DFT results

* K2NaInSb2 in Cmce: G0W0 from r²SCAN (with r²SCAN's spin-orbit coupling added) theoretical direct bandgap E$_{g}$,dir (G0W0 with SOC) 1.36 eV, theoretical G0W0+SOC direct–fundamental gap difference 0.00 eV
* SbSiTe3 in R-3: G0W0 from r²SCAN (with r²SCAN's spin-orbit coupling added) theoretical direct bandgap E$_{g}$,dir (G0W0 with SOC) 0.79 eV, theoretical G0W0+SOC direct–fundamental gap difference 0.00 eV
* Al$_{2}$ILiTe$_{3}$ in Pma2: G0W0 from r²SCAN (with r²SCAN's spin-orbit coupling added) theoretical direct bandgap E$_{g}$,dir (G0W0 with SOC) 2.98 eV, theoretical G0W0+SOC direct–fundamental gap difference 0.00 eV
* cubic lead zirconium oxide: G0W0 from r²SCAN (with r²SCAN's spin-orbit coupling added) theoretical direct bandgap E$_{g}$,dir (G0W0 with SOC) 3.26 eV, theoretical G0W0+SOC direct–fundamental gap difference 0.00 eV
* Lu$_{2}$MgTe$_{4}$ in Fd$\bar{3}$m: G0W0 from r²SCAN (with r²SCAN's spin-orbit coupling added) theoretical direct bandgap E$_{g}$,dir (G0W0 with SOC) 1.70 eV, theoretical G0W0+SOC direct–fundamental gap difference 0.00 eV
* SrAl2Se4 in Cccm: G0W0 from r²SCAN (with r²SCAN's spin-orbit coupling added) theoretical direct bandgap E$_{g}$,dir (G0W0 with SOC) 4.70 eV, theoretical G0W0+SOC direct–fundamental gap difference 0.00 eV
* AsS$_{6}$Sb$_{3}$ in Pmc2$_{1}$: G0W0 from r²SCAN (with r²SCAN's spin-orbit coupling added) theoretical direct bandgap E$_{g}$,dir (G0W0 with SOC) 1.51 eV, theoretical G0W0+SOC direct–fundamental gap difference 0.03 eV
* Ba3HfNb4O15 in P4bm: G0W0 from r²SCAN (with r²SCAN's spin-orbit coupling added) theoretical direct bandgap E$_{g}$,dir (G0W0 with SOC) 4.08 eV, theoretical G0W0+SOC direct–fundamental gap difference 0.07 eV
* Bi2SiO5 in Cmc21: G0W0 from r²SCAN (with r²SCAN's spin-orbit coupling added) theoretical direct bandgap E$_{g}$,dir (G0W0 with SOC) 4.23 eV, theoretical G0W0+SOC direct–fundamental gap difference 0.10 eV
* Ga$_{2}$MgN$_{4}$Si in Pmn2$_{1}$: G0W0 from r²SCAN (with r²SCAN's spin-orbit coupling added) theoretical direct bandgap E$_{g}$,dir (G0W0 with SOC) 5.01 eV, theoretical G0W0+SOC direct–fundamental gap difference 0.08 eV
* AsS$_{3}$Sb in Pnma: G0W0 from r²SCAN (with r²SCAN's spin-orbit coupling added) theoretical direct bandgap E$_{g}$,dir (G0W0 with SOC) 2.07 eV, theoretical G0W0+SOC direct–fundamental gap difference 0.15 eV
* LaAs5O9 in Cm: G0W0 from r²SCAN (with r²SCAN's spin-orbit coupling added) theoretical direct bandgap E$_{g}$,dir (G0W0 with SOC) 3.57 eV, theoretical G0W0+SOC direct–fundamental gap difference 0.05 eV
* Se$_{5}$Te in C2: G0W0 from r²SCAN (with r²SCAN's spin-orbit coupling added) theoretical direct bandgap E$_{g}$,dir (G0W0 with SOC) 1.38 eV, theoretical G0W0+SOC direct–fundamental gap difference 0.05 eV
* SrH4P2O6 in P-1: G0W0 from r²SCAN (with r²SCAN's spin-orbit coupling added) theoretical direct bandgap E$_{g}$,dir (G0W0 with SOC) 10.39 eV, theoretical G0W0+SOC direct–fundamental gap difference 0.04 eV
* defect chalcopyrite ZnGa2Se4 in I-4: G0W0 from r²SCAN (with r²SCAN's spin-orbit coupling added) theoretical direct bandgap E$_{g}$,dir (G0W0 with SOC) 2.77 eV, theoretical G0W0+SOC direct–fundamental gap difference 0.00 eV
* lead tetroxide in Pbam: G0W0 from r²SCAN (with r²SCAN's spin-orbit coupling added) theoretical direct bandgap E$_{g}$,dir (G0W0 with SOC) 2.45 eV, theoretical G0W0+SOC direct–fundamental gap difference 0.35 eV
* PdSSe in P2$_{1}$2$_{1}$2$_{1}$: G0W0 from r²SCAN (with r²SCAN's spin-orbit coupling added) theoretical direct bandgap E$_{g}$,dir (G0W0 with SOC) 1.62 eV, theoretical G0W0+SOC direct–fundamental gap difference 0.59 eV
* S$_{2}$SeY$_{2}$ in Immm: G0W0 from r²SCAN (with r²SCAN's spin-orbit coupling added) theoretical direct bandgap E$_{g}$,dir (G0W0 with SOC) 3.64 eV, theoretical G0W0+SOC direct–fundamental gap difference 0.44 eV
* scandium orthoaluminate perovskite in Pnma: G0W0 from r²SCAN theoretical direct bandgap E$_{g}$,dir (G0W0 with SOC) 7.84 eV, theoretical G0W0+SOC direct–fundamental gap difference 0.15 eV
* yttrium indate in P6$_{3}$cm: G0W0 from r²SCAN (with r²SCAN's spin-orbit coupling added) theoretical direct bandgap E$_{g}$,dir (G0W0 with SOC) 4.32 eV, theoretical G0W0+SOC direct–fundamental gap difference 0.31 eV
* weberite calcium pyroantimonate: G0W0 from r²SCAN (with r²SCAN's spin-orbit coupling added) theoretical direct bandgap E$_{g}$,dir (G0W0 with SOC) 4.82 eV, theoretical G0W0+SOC direct–fundamental gap difference 0.28 eV
* defect chalcopyrite mercury selenogallate: G0W0 from r²SCAN (with r²SCAN's spin-orbit coupling added) theoretical direct bandgap E$_{g}$,dir (G0W0 with SOC) 1.96 eV, theoretical G0W0+SOC direct–fundamental gap difference 0.00 eV
* GaO$_{3}$Sc in P6$_{3}$cm: G0W0 from r²SCAN (with r²SCAN's spin-orbit coupling added) theoretical direct bandgap E$_{g}$,dir (G0W0 with SOC) 5.60 eV, theoretical G0W0+SOC direct–fundamental gap difference 0.08 eV
* LiNaTe$_{2}$Zn in P2/m: G0W0 from r²SCAN (with r²SCAN's spin-orbit coupling added) theoretical direct bandgap E$_{g}$,dir (G0W0 with SOC) 2.65 eV, theoretical G0W0+SOC direct–fundamental gap difference 0.00 eV
* C$_{14}$F$_{8}$S$_{4}$ in P2$_{1}$/c: G0W0 from r²SCAN theoretical direct bandgap E$_{g}$,dir (G0W0 with SOC) 4.81 eV, theoretical G0W0+SOC direct–fundamental gap difference 0.30 eV
* BeTe$_{2}$Zn in I$\bar{4}$2d: G0W0 from r²SCAN (with r²SCAN's spin-orbit coupling added) theoretical direct bandgap E$_{g}$,dir (G0W0 with SOC) 2.95 eV, theoretical G0W0+SOC direct–fundamental gap difference 0.06 eV
* C$_{2}$H$_{4}$O$_{2}$SeS in Pc: G0W0 from r²SCAN (with r²SCAN's spin-orbit coupling added) theoretical direct bandgap E$_{g}$,dir (G0W0 with SOC) 6.19 eV, theoretical G0W0+SOC direct–fundamental gap difference 0.25 eV
* Sc2WO6 in P42/mnm: G0W0 from r²SCAN (with r²SCAN's spin-orbit coupling added) theoretical direct bandgap E$_{g}$,dir (G0W0 with SOC) 4.10 eV, theoretical G0W0+SOC direct–fundamental gap difference 0.00 eV
* Ge4Te3Se in P2/c: G0W0 from r²SCAN (with r²SCAN's spin-orbit coupling added) theoretical direct bandgap E$_{g}$,dir (G0W0 with SOC) 0.51 eV, theoretical G0W0+SOC direct–fundamental gap difference 0.01 eV
* Cd$_{2}$P$_{3}$SbSi$_{2}$ in C2: G0W0 from r²SCAN (with r²SCAN's spin-orbit coupling added) theoretical direct bandgap E$_{g}$,dir (G0W0 with SOC) 1.53 eV, theoretical G0W0+SOC direct–fundamental gap difference 0.00 eV